Computed values

At the HSE level, the (001) surface of Sr2CaTeO6 (No. 14) (terminated by 2 O over CaTe, from the bulk band edges) shows an electron affinity of 1.3 eV.
According to r2SCAN+rVV10 with HSE06 band edges, barium replacing potassium (Ba_K) in ordered KMgAs0.5P0.5 (No. 99) (1b site (0.5, 0.5, 0.28)) has an E(+/0) - E_VBM of 2.24 eV and an E_CBM - E(+/0) of 0.03 eV.